Simulation summary

TiGeO$_4$ (I-4m2), (100) face, 5.6 Å thick | DFT-LDA | IP: 6.97 eV